First-principles data

Task: estimate the DD-PBE0 on HSE06 geometries result for Pt on Ga's site in zinc-blende GaAs in F-43m (charge -2, spin 1/2, about Cs symmetry).
Answer: total spin population on the As atoms 0.45 electrons, total spin population on the Ga atoms 0.17 electrons and total spin population on the Pt atoms 0.38 electrons